Calculated properties

HgO2Rb2 (I4/mmm)
functional: r2SCAN meta-GGA
formation energy from the elements: -1.16 eV atom⁻¹

TlIO4 (I41/a)
functional: r2SCAN+rVV10
formation energy from the elements: -0.40 eV atom⁻¹

CsPdSi (C2/m)
functional: r2SCAN meta-GGA
formation energy from the elements: -0.40 eV atom⁻¹

In2O6Te (P4_2/mnm)
functional: r2SCAN+rVV10
formation energy from the elements: -1.63 eV atom⁻¹

LiCa3SbO6 (R-3c)
functional: r2SCAN meta-GGA
formation energy from the elements: -2.66 eV atom⁻¹

Lu2ScO3Cl3 (C2/m)
functional: BEEF-vdW
formation energy from the elements: -3.09 eV atom⁻¹

Se4Tl2Zn (P1)
functional: vdW-DF-cx
formation energy from the elements: -0.24 eV atom⁻¹

Ga7Li7Mg2O16 (P2/m)
functional: r2SCAN meta-GGA
formation energy from the elements: -2.27 eV atom⁻¹

BiCs7Te (Amm2)
functional: r2SCAN+rVV10
formation energy from the elements: -0.60 eV atom⁻¹

HLiO (P4_2)
functional: r2SCAN meta-GGA
formation energy from the elements: -1.60 eV atom⁻¹
lab value: HLiO (tetragonal, P4/nmm): formation enthalpy = -484.9 kJ/mol (298 K)

PbGeS2 (P21/m)
functional: rev-vdW-DF2
formation energy from the elements: -0.42 eV atom⁻¹

ScW2 (Fd-3m)
functional: r2SCAN meta-GGA
formation energy from the elements: 0.09 eV atom⁻¹